Compound, Symmetry, Case, Theory, Remark, Result, experimental value
cesium hexafluorohafnate, Fm3̄m, -, PET-MAD-S 1.6 (machine-learned potential), without LO-TO splitting, top zone-centre optical mode 572 1/cm, -
corundum-type indium sulfide, -, at 4 GPa, r²SCAN, -, calculated bandgap energy 1.35 eV, In2S3 (I41/amd) at ambient pressure: band gap = 2.1 eV
GeNb2GaSb2, P-4m2, -, LDA, -, DOS near E_F (about ±0.2 eV) 0.323 states/eV per atom, -
BaSrSTe, R3m, -, optPBE-vdW, without LO-TO splitting, top zone-centre optical mode 178 1/cm, -
Cs₃Au₂I, Immm, -1% strain applied along the [001] axis, TASK, -, calculated bandgap energy 4.92 eV, -
scandium oxide, Immm, constrained to the Ti₂O₃ lattice, HSE, -, calculated smallest direct gap 4.876 eV, unstrained Sc2O3 (Ia-3): band gap = 6.0 eV (approximate)
β-tin, I4₁/amd, under biaxial strain of -0.8% in the (100) plane, LDA, -, DOS near E_F (about ±0.2 eV) 0.437 states/eV per atom; ⟨v_F⟩ 13.32 10⁵ m/s; elastic strain energy 0.928 meV per atom; ⟨σ_∥⟩ (tension positive) -0.724 GPa, -
MgLaScPt₂, F222, -, HSE12s, -, volume 22.0 Å³/atom, -
Ba₂CaSeO₆, Fm3̄m, -, r2SCAN+D4, -, volume 13.7 Å³/atom, -
Heusler TiRu2Al, Fm-3m, -, r2SCAN+SOC, -, DOS near E_F (about ±0.2 eV) 0.872 states/eV per atom; ⟨v_F⟩ 3.388 10⁵ m/s, -
Ca3Pd2Au, P4/mmm, -, GGA-PBEsol, -, volume 21.5 Å³/atom, -
BaSrSi₈O₁₈, P312, -, GGA-PBEsol, -, E_form -2.93 eV per atom, -